1. reactant-side complex (gas-phase protolysis, Nb(CH3O)F4 + CH3OH → Nb(CH3O)2F3 + HF), spin multiplicity 1: ωB97X-D3(BJ) niobium–fluorine distance for the bond that the reaction cleaves 1.90 angstrom, Mayer bond order (MBO) of the Nb–F bond cleaved during the reaction 0.84, hydrogen–oxygen distance for the bond that the reaction cleaves 0.97 angstrom, Mayer bond order (MBO) of the H–O bond cleaved during the reaction 0.93, Nb-O internuclear distance for the bond formed in going from reactants to products 2.28 angstrom, Mayer bond order of the new Nb–O bond made by the reaction 0.32
2. gas-phase Nb(CH3)2F3···Al(CH3)3 adduct formed prior to ligand exchange to Nb(CH3)3F2 and Al(CH3)2F, spin multiplicity 1: ωB97X-D3(BJ) niobium–fluorine distance for the bond that the reaction cleaves 2.00 angstrom, Mayer bond order (MBO) of the Nb–F bond cleaved during the reaction 0.49, aluminum–carbon distance for the bond that the reaction cleaves 2.02 angstrom, Mayer bond order (MBO) of the Al–C bond cleaved during the reaction 0.81, Nb-C internuclear distance for the bond formed in going from reactants to products 2.79 angstrom, Mayer bond order of the new Nb–C bond made by the reaction 0.26